Relaxed structures from a DFT study of interstitial B in MgZnO2 (Pmc21)

They can include metastable forms and reference structures, such as a clean host or a free molecule. Learned potentials proposed many of the starting structures, and made any amorphous part.

A periodic cell (BMg16O32Zn16, charge +3), relaxed in r2SCAN with forces of up to 0.15 eV/Å left:
65
Lattice="-6.5291 5.614 5.1527 -6.5291 5.614 -5.1527 -6.5291 -5.614 5.1527" pbc="T T T"
O -6.353 4.918 -4.018
Mg -9.768 4.681 -2.515
O -5.207 4.258 -2.074
O -8.159 3.637 -2.042
O -9.804 6.579 -1.95
Zn -8.155 3.822 -0.065
Mg -6.546 1.045 -0.006
Zn -11.439 3.806 -0.007
Zn -4.966 3.867 0.016
Mg -9.815 6.662 0.01
Zn -11.25 9.446 -0.035
Mg -9.836 0.984 0.074
Mg -3.23 1.015 0.054
Mg -13.048 1.055 0.076
O -8.192 1.931 0.546
O -4.888 1.97 0.494
O -6.571 4.749 0.649
O -13.063 4.765 0.626
O -9.803 4.782 0.571
O -11.421 1.948 0.661
O -11.561 7.644 0.779
Mg -13.135 8.647 1.982
B -12.543 -0.378 2.47
Zn -8.104 1.884 2.514
Zn -4.902 1.868 2.507
Mg -9.707 4.634 2.519
Mg -6.525 -0.934 2.562
Zn -14.727 1.898 2.593
Zn -11.273 2.054 2.601
Mg -13.103 4.704 2.587
Mg -6.525 4.688 2.6
Zn -11.27 6.988 2.618
Mg -9.768 -0.857 2.659
Zn -15.053 7.38 2.763
O -12.932 0.796 3.099
O -13.091 6.717 3.116
O -4.899 -1.855 3.166
O -8.173 -1.836 3.182
O -6.506 0.942 3.157
O -9.738 1.023 3.241
O -8.122 3.743 3.208
O -4.931 3.723 3.219
O -14.694 3.762 3.188
O -11.41 3.894 3.189
O -9.634 6.482 3.234
O -16.525 6.389 3.262
Mg -13.048 0.969 5.15
Mg -6.542 0.966 5.097
Zn -8.493 3.711 5.061
Zn -8.138 -1.839 5.163
Mg -9.764 1.008 5.207
Zn -14.666 3.804 5.182
Zn -11.473 3.805 5.192
O -9.807 -0.886 5.716
O -14.677 1.905 5.722
O -11.422 1.906 5.738
O -13.066 4.791 5.738
O -8.148 -3.698 5.803
O -9.839 4.771 5.821
O -8.063 2 5.889
O -16.287 4.744 5.856
Mg -9.83 -1.033 7.693
Zn -14.604 1.922 7.714
Zn -11.521 1.89 7.738
O -13.076 0.906 8.432

A periodic cell (BMg16O32Zn16, charge +1), relaxed in r2SCAN with forces of up to 0.24 eV/Å left:
65
Lattice="-6.5291 5.614 5.1527 -6.5291 5.614 -5.1527 -6.5291 -5.614 5.1527" pbc="T T T"
Mg -6.406 4.707 -2.595
O -8.079 3.705 -2.3
O -4.83 3.76 -2.025
O -9.78 6.489 -1.957
Zn -8.013 3.643 -0.318
Mg -9.745 0.94 -0.031
Mg -6.403 0.871 -0.039
Mg -13.013 0.978 -0.025
Zn -11.442 3.743 0.021
Zn -4.787 3.698 -0.048
Mg -13.04 6.583 0.001
Mg -9.806 6.595 0.033
Zn -11.395 9.397 -0.038
Mg -3.181 1.104 0.172
O -8.038 1.732 0.44
O -6.386 4.654 0.458
O -11.367 1.876 0.577
O -13.053 4.705 0.569
O -11.429 7.533 0.553
O -13.026 10.347 0.572
O -4.87 1.856 0.657
B -9.091 4.278 1.216
O -10.253 4.991 1.246
Zn -8.151 1.787 2.392
Mg -6.536 4.672 2.415
Mg -3.254 -0.959 2.52
O -8.478 3.936 2.455
Mg -13.065 4.612 2.539
Zn -11.367 7.504 2.538
Mg -9.738 -0.952 2.557
Zn -11.403 1.876 2.57
Zn -4.898 1.877 2.625
Zn -14.638 7.327 2.579
Mg -6.51 -0.928 2.652
Zn -14.646 1.886 2.66
O -9.75 0.944 3.141
O -4.957 3.771 3.136
O -12.962 6.481 3.14
O -8.124 -1.857 3.171
O -4.843 -1.85 3.192
O -13.023 0.922 3.183
O -6.557 0.974 3.189
O -14.712 3.766 3.193
O -16.305 6.508 3.164
O -11.57 3.66 3.341
Mg -10.039 4.818 3.333
O -9.766 6.724 3.389
Zn -8.138 -1.875 5.145
Mg -13.034 0.923 5.141
Mg -9.78 0.92 5.118
Zn -14.678 3.749 5.175
Zn -11.559 3.614 5.297
Zn -8.099 3.714 5.628
O -9.79 4.71 5.562
O -14.673 1.837 5.744
O -8.162 1.828 5.715
O -16.308 4.7 5.748
O -8.047 -3.717 5.833
O -9.739 -0.932 5.752
O -11.395 1.78 5.802
O -13.056 4.677 5.851
Mg -9.815 -0.975 7.715
Zn -14.679 1.877 7.736
Zn -11.41 1.842 7.776
O -13.06 0.884 8.311

A periodic cell (BMg16O32Zn16, charge -1), relaxed in r2SCAN with forces of up to 0.34 eV/Å left:
65
Lattice="-6.5291 5.614 5.1527 -6.5291 5.614 -5.1527 -6.5291 -5.614 5.1527" pbc="T T T"
Mg -6.563 4.406 -2.617
Mg -9.795 4.697 -2.56
O -4.883 3.583 -2.041
O -8.227 3.654 -1.985
O -9.968 6.551 -1.98
Mg -6.561 0.923 -0.053
Mg -9.779 0.906 -0.012
Mg -3.329 0.95 -0.032
Zn -8.14 3.724 0.006
Zn -11.43 3.833 -0.029
Zn -4.99 3.758 -0.047
Mg -9.785 6.595 -0.039
Zn -11.392 9.317 0.037
Mg -13.086 1.016 0.056
O -11.367 1.923 0.396
O -4.957 1.854 0.541
O -8.167 1.831 0.562
O -13.093 4.703 0.596
O -9.76 4.724 0.567
O -11.455 7.429 0.574
O -13.059 10.301 0.574
O -6.573 4.516 0.883
Zn -11.341 2.118 2.444
Mg -6.557 -0.926 2.527
Zn -14.821 1.768 2.46
Zn -8.173 1.877 2.544
Zn -4.997 1.88 2.524
Mg -9.7 4.732 2.529
Zn -14.757 7.394 2.548
Mg -9.865 -0.931 2.588
Mg -13.085 4.572 2.568
Zn -11.443 7.336 2.553
Mg -6.539 4.601 2.803
B -13.005 1.177 3.039
O -8.189 -1.781 3.145
O -4.926 -1.794 3.146
O -9.789 0.966 3.112
O -14.774 3.731 3.111
O -13.119 6.471 3.139
O -6.584 0.92 3.173
O -8.198 3.724 3.233
O -4.885 3.718 3.219
O -11.325 3.989 3.176
O -16.35 6.462 3.184
O -9.762 6.548 3.168
O -12.633 0.18 3.849
Zn -8.22 -1.798 5.129
Mg -6.574 0.949 5.135
Mg -9.899 0.988 5.077
Zn -14.704 3.692 5.091
Zn -11.436 3.741 5.132
Zn -8.234 3.737 5.201
O -8.26 -3.683 5.583
O -9.882 -0.883 5.699
Mg -13.031 0.829 5.658
O -8.221 1.837 5.72
O -13.096 4.679 5.714
O -14.693 1.847 5.795
O -16.317 4.664 5.77
O -9.818 4.72 5.787
O -11.423 1.919 5.869
Mg -9.848 -0.981 7.67
Zn -14.72 1.955 7.798
Zn -11.389 1.922 7.854
O -13.076 0.926 8.311

A periodic cell (BMg16O32Zn16, atomic moments summing to 0.8 μB), relaxed in r2SCAN with forces of up to 0.36 eV/Å left:
65
Lattice="-6.5291 5.614 5.1527 -6.5291 5.614 -5.1527 -6.5291 -5.614 5.1527" pbc="T T T"
Mg -6.54 4.324 -2.625
Mg -9.794 4.677 -2.568
O -8.228 3.644 -1.993
O -4.855 3.63 -1.998
O -9.843 6.56 -2.008
Mg -9.777 0.924 -0.029
Mg -6.548 0.938 -0.031
Mg -3.317 0.926 -0.026
Zn -8.135 3.724 0.003
Zn -4.957 3.726 -0.004
Zn -11.425 3.83 -0.032
Mg -9.776 6.589 -0.041
Zn -11.391 9.333 0.038
O -11.383 1.918 0.419
O -8.17 1.831 0.575
O -4.926 1.833 0.572
O -13.076 4.702 0.607
O -9.761 4.718 0.567
O -11.436 7.446 0.577
O -13.07 10.32 0.594
O -6.547 4.496 0.87
Zn -14.859 1.999 2.424
Zn -11.289 2.02 2.408
Mg -6.547 -0.93 2.523
Zn -4.948 1.865 2.549
Mg -9.743 4.681 2.535
Mg -9.827 -0.937 2.588
Zn -8.154 1.864 2.553
Mg -13.078 4.635 2.575
Zn -14.743 7.385 2.553
Zn -11.413 7.38 2.555
Mg -6.546 4.569 2.791
B -13.073 1.217 3.006
O -8.169 -1.801 3.145
O -4.922 -1.798 3.147
O -9.793 0.95 3.141
O -14.777 3.841 3.139
O -11.376 3.85 3.145
O -6.55 0.917 3.174
O -8.211 3.709 3.233
O -4.878 3.71 3.229
O -16.369 6.507 3.173
O -13.079 6.515 3.156
O -9.785 6.505 3.175
O -13.002 0.207 3.82
Mg -6.548 -4.608 5.149
Zn -8.194 -1.793 5.12
Mg -6.548 0.949 5.138
Mg -9.854 0.981 5.111
Zn -14.717 3.718 5.125
Zn -11.449 3.724 5.129
Zn -8.223 3.724 5.197
O -8.24 -3.698 5.582
O -9.857 -0.894 5.712
Mg -13.07 0.818 5.707
O -8.189 1.834 5.729
O -13.084 4.681 5.708
O -14.711 1.87 5.799
O -11.438 1.881 5.813
O -16.331 4.692 5.778
O -9.822 4.691 5.775
Mg -9.875 -0.932 7.681
Zn -14.757 1.937 7.799
Zn -11.41 1.936 7.811
O -13.083 0.913 8.262

A periodic cell (BMg16O32Zn16, charge +2, atomic moments summing to 0.5 μB), relaxed in r2SCAN with forces of up to 0.13 eV/Å left:
65
Lattice="-6.5291 5.614 5.1527 -6.5291 5.614 -5.1527 -6.5291 -5.614 5.1527" pbc="T T T"
Mg -6.53 4.655 -2.614
O -8.158 3.746 -2.02
O -4.921 3.769 -1.969
O -9.807 6.531 -2.041
Zn -8.164 3.418 -0.16
Mg -10.001 6.731 -0.151
Zn -11.647 3.64 -0.072
Zn -4.662 3.638 -0.074
Mg -9.812 0.9 0.02
Mg -6.504 0.902 0.019
Zn -11.467 9.378 -0.005
Mg -13.054 0.963 0.059
Mg -3.261 0.964 0.061
O -11.393 1.871 0.589
O -4.922 1.872 0.589
O -13.049 4.73 0.632
O -11.511 7.521 0.635
O -13.068 10.328 0.587
O -8.158 1.741 0.653
O -9.374 4.963 0.739
O -6.949 4.963 0.739
B -8.16 5.636 0.785
Mg -3.257 -0.959 2.538
Zn -14.686 1.855 2.541
Mg -9.8 -0.957 2.586
Mg -6.514 -0.957 2.585
Zn -11.373 1.873 2.561
Zn -8.159 1.853 2.646
Zn -4.945 1.875 2.56
Mg -16.315 4.65 2.597
Mg -13.058 4.651 2.595
Zn -14.687 7.426 2.555
Zn -11.461 7.47 2.61
Mg -9.798 4.671 2.745
Mg -6.519 4.67 2.742
O -13.038 0.915 3.114
O -8.157 -1.846 3.16
O -4.865 -1.845 3.184
O -9.796 0.896 3.198
O -6.52 0.897 3.198
O -14.686 3.714 3.192
O -11.431 3.743 3.155
O -8.158 3.741 3.189
O -4.885 3.744 3.155
O -16.302 6.507 3.219
O -13.071 6.507 3.219
O -9.816 6.558 3.24
Mg -12.848 1.115 5.005
Zn -11.379 3.763 5.147
Zn -14.686 3.954 5.104
Zn -8.157 -1.823 5.162
Mg -9.756 0.972 5.156
Mg -6.562 0.972 5.156
Zn -8.158 3.734 5.18
O -8.157 -3.708 5.715
O -9.777 4.714 5.738
O -9.793 -0.884 5.786
O -14.69 1.406 5.789
O -11.337 1.906 5.788
O -8.159 1.868 5.752
O -16.338 4.642 5.778
O -13.034 4.643 5.778
Zn -11.384 1.856 7.764
Zn -14.687 1.875 7.97
O -13.029 0.943 8.391

A periodic cell (BMg16O32Zn16, charge +1), relaxed in r2SCAN with forces of up to 0.30 eV/Å left:
65
Lattice="-6.5291 5.614 5.1527 -6.5291 5.614 -5.1527 -6.5291 -5.614 5.1527" pbc="T T T"
Mg -6.548 4.642 -2.5
O -8.245 3.784 -2.007
O -9.834 6.5 -1.979
O -4.906 3.781 -1.928
Mg -6.546 1.134 -0.047
Mg -3.264 1.132 -0.048
Zn -8.214 3.777 -0.026
Zn -4.907 3.811 0.049
Mg -9.801 6.614 -0.012
Zn -11.439 9.397 0.021
Mg -13.176 0.899 0.175
Mg -9.691 0.899 0.177
O -11.434 1.842 0.484
Zn -11.433 3.783 0.525
O -4.904 1.939 0.612
O -6.586 4.695 0.596
O -13.075 4.752 0.605
O -9.793 4.755 0.606
O -11.434 7.504 0.555
O -8.163 1.952 0.659
O -13.069 10.27 0.701
O -4.907 -2.229 2.439
Mg -6.548 -0.917 2.401
Mg -3.262 -0.915 2.402
Zn -11.432 7.552 2.527
Zn -14.735 1.885 2.625
Zn -11.435 1.871 2.606
Zn -8.138 1.879 2.627
Zn -4.91 1.902 2.587
Mg -6.55 4.648 2.571
Mg -13.161 4.778 2.591
Mg -9.703 4.777 2.593
Zn -14.733 7.517 2.576
Mg -9.792 -0.974 2.651
O -11.433 3.854 2.872
O -8.095 -1.83 3.146
O -13.064 6.641 3.145
O -9.8 6.641 3.144
O -13.047 0.944 3.198
O -9.826 0.941 3.201
O -6.509 0.883 3.176
O -8.164 3.748 3.173
O -14.702 3.752 3.174
O -4.906 3.789 3.179
O -16.186 6.444 3.374
Zn -11.435 3.995 4.841
Zn -8.126 -1.838 5.126
Mg -6.537 0.998 5.142
Zn -8.167 3.774 5.149
Mg -13.084 0.934 5.174
Mg -9.784 0.931 5.177
Zn -14.701 3.779 5.15
O -13.145 4.893 5.604
O -9.722 4.89 5.604
O -14.672 1.887 5.741
O -8.196 1.883 5.742
O -8.176 -3.663 5.811
O -9.754 -0.923 5.75
O -16.333 4.654 5.852
O -11.433 1.354 6.302
B -11.435 2.721 6.335
Mg -9.79 -0.966 7.725
Zn -14.662 1.905 7.727
O -13.21 0.83 8.524
Zn -11.433 1.511 8.458

A periodic cell (BMg16O32Zn16, charge +2, atomic moments summing to 0.5 μB), relaxed in r2SCAN with forces of up to 0.16 eV/Å left:
65
Lattice="-6.5291 5.614 5.1527 -6.5291 5.614 -5.1527 -6.5291 -5.614 5.1527" pbc="T T T"
Mg -9.784 4.679 -2.534
Mg -6.611 4.69 -2.538
O -8.196 3.733 -1.957
O -4.949 3.855 -1.941
O -9.554 6.506 -1.651
B -8.312 6.782 -1.121
Mg -3.329 0.932 -0.115
Mg -9.787 0.949 0.046
Zn -11.469 3.74 0.023
Zn -8.197 3.699 0.021
Zn -4.895 3.749 0.038
Zn -11.456 9.388 0.041
Mg -6.535 0.975 0.092
O -11.482 1.828 0.596
O -13.073 4.725 0.639
Mg -9.998 6.492 0.588
O -13.076 10.372 0.641
O -8.177 1.844 0.667
O -4.848 1.852 0.653
O -9.828 4.584 0.711
O -6.556 4.602 0.661
O -11.559 7.547 0.68
Zn -14.379 2.274 1.997
Zn -11.303 1.974 2.531
Mg -9.846 -0.92 2.553
Mg -6.516 -0.924 2.56
Zn -8.148 1.854 2.631
Zn -4.878 1.907 2.625
Mg -6.54 4.525 2.614
Mg -16.339 4.692 2.593
Mg -13.029 4.758 2.617
Zn -14.706 7.473 2.613
Mg -9.778 4.565 2.663
Zn -11.587 7.614 2.658
O -9.846 6.543 2.964
O -8.182 -1.787 3.09
O -14.672 3.776 3.115
O -4.9 -1.803 3.199
O -9.831 0.931 3.193
O -6.471 0.93 3.195
O -4.867 3.741 3.212
O -11.46 3.756 3.214
O -16.326 6.529 3.244
O -8.161 3.715 3.275
O -13.084 6.57 3.288
O -13.642 0.904 3.375
Mg -6.456 -4.726 4.956
Zn -8.188 -1.666 5.059
Zn -14.696 3.841 5.106
Mg -9.807 0.981 5.161
Mg -6.576 0.985 5.162
Zn -11.424 3.765 5.198
O -8.139 -3.741 5.328
O -14.764 1.707 5.332
Zn -8.174 3.75 5.261
Mg -12.989 0.903 5.743
O -16.324 4.673 5.75
O -9.816 -0.888 5.778
O -11.385 1.91 5.786
O -8.193 1.863 5.784
O -13.074 4.682 5.756
O -9.807 4.76 5.797
Zn -11.295 1.964 7.767
O -13.053 0.904 8.056
Zn -14.707 1.934 8.112

A periodic cell (BMg16O32Zn16, charge +2, atomic moments summing to 0.7 μB), relaxed in r2SCAN with forces of up to 0.17 eV/Å left:
65
Lattice="-6.5291 5.614 5.1527 -6.5291 5.614 -5.1527 -6.5291 -5.614 5.1527" pbc="T T T"
Mg -6.524 4.619 -2.47
O -8.199 3.745 -1.958
O -4.906 3.712 -1.93
O -9.813 6.486 -1.929
Mg -6.553 1.021 -0.017
Mg -3.285 1.046 -0.008
Zn -4.925 3.724 0.041
Zn -8.163 3.767 0.031
Mg -13.002 6.55 -0.014
Mg -9.757 6.587 0.041
Zn -11.418 9.351 0.004
Mg -13.233 0.799 0.255
Zn -11.417 3.886 0.378
O -8.145 1.904 0.629
O -4.924 1.86 0.631
O -6.517 4.737 0.637
O -11.404 7.468 0.586
O -11.507 1.754 0.678
O -13.105 4.749 0.724
O -9.733 4.74 0.704
O -13.055 10.189 0.728
Mg -9.764 0.92 0.791
O -4.731 -2.272 2.269
Mg -6.476 -1.02 2.434
Mg -3.192 -0.919 2.475
Zn -14.63 7.574 2.459
Mg -9.762 -1.138 2.65
Zn -7.953 1.909 2.613
Zn -4.86 1.899 2.607
Mg -6.5 4.718 2.612
Zn -11.447 7.475 2.556
Zn -14.775 1.938 2.655
Zn -11.505 1.88 2.713
Mg -13.137 4.712 2.67
Mg -9.724 4.703 2.662
O -9.755 0.881 2.933
O -11.429 3.786 3.087
O -8.044 -1.89 3.175
O -6.44 0.807 3.169
O -13.108 0.924 3.201
O -14.804 3.843 3.165
O -8.104 3.751 3.169
O -4.877 3.796 3.166
O -13.13 6.592 3.178
O -9.808 6.579 3.19
Zn -5.2 -3.434 3.866
Mg -9.642 0.839 4.915
Zn -11.396 3.956 5.045
Zn -14.73 3.742 5.136
Zn -8.115 3.727 5.13
Zn -8.089 -1.9 5.167
Mg -13.061 0.953 5.157
O -9.771 -0.944 5.634
O -11.263 1.846 5.572
O -8.146 1.831 5.638
O -13.076 4.731 5.627
O -9.722 4.76 5.647
O -8.217 -3.726 5.844
O -14.636 1.88 5.773
O -16.325 4.629 5.831
B -10.869 2.102 6.871
Mg -9.864 -0.865 7.6
O -10.158 1.218 7.662
Zn -14.673 1.844 7.758
O -13.11 0.908 8.555

A periodic cell (BMg16O32Zn16, charge +1), relaxed in r2SCAN with forces of up to 0.26 eV/Å left:
65
Lattice="-6.5291 5.614 5.1527 -6.5291 5.614 -5.1527 -6.5291 -5.614 5.1527" pbc="T T T"
Mg -6.531 4.621 -2.485
O -8.197 3.742 -1.956
O -4.909 3.724 -1.928
O -9.809 6.491 -1.92
Mg -6.562 1.032 0.01
Mg -3.268 1.091 -0.01
Zn -4.91 3.746 0.05
Zn -8.225 3.78 0.039
Zn -11.427 4.048 0.045
Mg -13.016 6.588 0.01
Zn -11.417 9.365 -0.013
Mg -9.757 6.601 0.057
Mg -13.203 0.804 0.241
O -8.163 1.915 0.624
O -4.923 1.873 0.635
O -6.544 4.692 0.632
O -11.404 7.493 0.596
O -11.52 1.712 0.696
O -9.762 4.774 0.748
O -13.055 10.178 0.714
Mg -9.787 0.923 0.765
O -13.093 4.811 0.778
Mg -6.447 -1.033 2.537
Mg -3.218 -0.944 2.496
Zn -14.67 7.549 2.492
Mg -9.771 -1.134 2.616
Zn -7.99 1.92 2.606
Zn -4.862 1.889 2.612
Mg -6.511 4.714 2.604
Zn -11.461 7.482 2.567
Zn -14.765 1.932 2.65
Zn -11.53 1.92 2.665
Mg -13.101 4.706 2.699
Mg -9.771 4.696 2.691
O -9.752 0.872 2.913
O -8.078 -1.891 3.178
O -6.467 0.847 3.19
O -13.119 0.913 3.195
O -14.777 3.834 3.189
O -11.436 3.775 3.231
O -8.122 3.762 3.177
O -4.879 3.791 3.153
O -13.133 6.601 3.204
O -9.813 6.596 3.189
Zn -5.245 -3.339 3.83
Mg -9.607 0.773 4.876
Mg -13.072 0.906 5.145
Zn -8.142 3.739 5.145
Zn -8.009 -1.89 5.176
Zn -14.692 3.752 5.161
Zn -11.39 3.977 5.161
O -11.259 1.58 5.556
O -9.728 -0.991 5.65
O -8.177 1.843 5.655
O -13.096 4.772 5.718
O -9.675 4.84 5.659
O -8.188 -3.713 5.84
O -14.624 1.878 5.774
O -16.319 4.624 5.804
B -10.843 1.978 6.809
O -11.185 3.286 7.151
Mg -9.84 -0.882 7.613
O -10.141 1.176 7.716
Zn -14.656 1.836 7.762
O -13.093 0.905 8.535

A periodic cell (BMg40O80Zn40, charge +3), relaxed in r2SCAN with forces of up to 0.16 eV/Å left:
161
Lattice="13.0582 0 0 6.5291 5.614 -10.3053 6.5291 11.228 5.1527" pbc="T T T"
B 7.062 5.192 -7.858
Zn 17.895 7.501 -7.759
Zn 8.366 7.625 -7.764
Mg 13.088 10.262 -7.759
Mg 16.358 4.637 -7.694
Mg 9.836 4.725 -7.69
Mg 13.072 4.675 -7.699
Zn 11.503 7.515 -7.734
Zn 14.712 7.487 -7.735
Mg 9.83 10.328 -7.715
Mg 16.343 10.283 -7.722
Mg 19.599 10.295 -7.728
O 7.866 4.205 -7.256
O 6.671 6.364 -7.243
O 13.095 6.54 -7.107
O 16.357 6.51 -7.121
O 9.856 6.574 -7.107
O 17.985 9.345 -7.14
O 11.449 9.394 -7.134
O 14.716 9.371 -7.136
O 21.243 9.42 -7.123
O 13.075 12.147 -7.138
O 16.308 12.164 -7.089
O 19.601 12.164 -7.118
O 22.901 12.194 -7.067
Zn 24.146 14.881 -5.282
Zn 4.894 3.72 -5.197
Mg 6.549 6.523 -5.176
Zn 11.441 9.352 -5.153
Zn 14.697 9.358 -5.152
Mg 13.039 12.133 -5.212
Mg 19.593 12.195 -5.151
Zn 14.873 15.017 -5.176
Zn 18.002 14.996 -5.157
Zn 21.158 14.985 -5.151
Zn 11.455 3.734 -5.123
Zn 14.683 3.732 -5.126
Zn 8.113 3.795 -5.111
Mg 9.833 6.59 -5.135
Mg 13.084 6.58 -5.137
Mg 16.327 6.563 -5.148
Zn 8.162 9.365 -5.131
Zn 17.96 9.365 -5.147
Mg 9.808 12.174 -5.11
Mg 16.315 12.209 -5.141
O 9.776 4.684 -4.613
O 16.339 4.678 -4.585
O 8.163 7.46 -4.618
O 14.713 7.494 -4.555
O 17.988 7.463 -4.633
O 19.589 10.326 -4.555
O 17.939 13.115 -4.564
O 6.489 4.676 -4.543
O 13.061 4.707 -4.54
O 11.456 7.491 -4.543
O 9.816 10.316 -4.529
O 13.069 10.332 -4.525
O 16.314 10.351 -4.53
O 21.245 13.106 -4.545
O 16.374 15.971 -4.502
O 19.587 15.96 -4.524
O 22.813 15.959 -4.521
O 11.531 13.186 -4.424
O 14.544 13.21 -4.377
O 13.247 16.097 -4.042
Mg 12.978 14.216 -3.183
Zn 4.886 1.853 -2.604
Zn 8.175 1.857 -2.617
Mg 6.516 4.612 -2.567
Mg 9.81 4.639 -2.609
Mg 16.324 4.645 -2.604
Mg 13.071 4.67 -2.565
Zn 8.158 7.413 -2.615
Zn 17.986 7.42 -2.624
Zn 11.449 7.471 -2.556
Zn 14.691 7.499 -2.573
Mg 9.742 10.151 -2.571
Mg 13.014 10.246 -2.569
Mg 16.4 10.154 -2.573
Mg 19.597 10.242 -2.586
Zn 18.024 13.126 -2.591
Zn 21.132 13.104 -2.56
Zn 11.47 1.862 -2.54
Zn 14.674 1.865 -2.538
Zn 14.845 12.55 -2.537
Zn 11.064 12.935 -2.37
O 11.432 14.81 -2.054
O 4.879 3.719 -1.999
O 8.178 3.728 -2.029
O 11.44 3.746 -1.991
O 14.695 3.748 -1.984
O 6.538 6.479 -2.003
O 9.808 6.508 -2.006
O 13.08 6.542 -1.953
O 16.326 6.529 -2.013
O 8.124 9.275 -1.999
O 18.006 9.284 -2.001
O 11.41 9.364 -1.963
O 14.687 9.421 -1.995
O 19.562 12.108 -1.96
O 13.021 12.278 -2.043
O 17.941 14.978 -1.972
O 21.23 14.964 -1.975
O 9.578 11.973 -1.872
O 16.478 12.043 -1.917
Mg 3.313 0.998 -0.016
Mg 6.551 0.979 -0.033
Mg 9.789 0.98 -0.029
Zn 8.181 3.75 -0.02
Zn 4.901 3.758 -0.007
Zn 11.433 3.764 -0.003
Zn 14.716 3.791 -0.005
Mg 6.539 6.55 -0.038
Mg 9.808 6.555 -0.029
Mg 13.075 6.573 0.019
Mg 16.333 6.572 -0.04
Zn 8.146 9.317 -0.024
Zn 11.413 9.342 0.025
Zn 17.979 9.334 -0.025
Zn 14.699 9.35 0.001
Mg 13.043 12.197 0.007
Mg 19.582 12.159 0.007
Mg 13.081 1.021 0.061
Mg 9.712 12.117 0.106
Mg 16.38 12.165 0.064
O 11.382 13.051 0.536
O 14.708 13.115 0.471
O 1.677 1.888 0.597
O 4.934 1.88 0.589
O 8.176 1.874 0.583
O 11.426 1.861 0.592
O 3.285 4.721 0.622
O 6.547 4.689 0.581
O 9.803 4.695 0.611
O 13.069 4.693 0.609
O 8.168 7.444 0.576
O 11.429 7.461 0.597
O 14.716 7.478 0.599
O 17.972 7.459 0.566
O 9.764 10.244 0.639
O 13.063 10.323 0.565
O 16.344 10.285 0.592
O 19.594 10.288 0.611
O 17.985 13.09 0.628
O 21.176 13.086 0.635
Zn 4.923 7.461 2.516
Zn 8.172 7.467 2.53
Mg 13.06 10.266 2.547
Mg 16.319 10.267 2.54
Zn 11.432 7.48 2.579
Zn 14.715 7.487 2.586
Mg 9.794 10.244 2.588
Mg 6.541 10.267 2.561
O 13.07 12.145 3.13
O 16.337 12.133 3.145
O 8.142 9.348 3.235
O 11.433 9.365 3.174
O 14.7 9.377 3.172
O 17.971 9.36 3.173
O 9.789 12.117 3.171
O 19.6 12.089 3.271
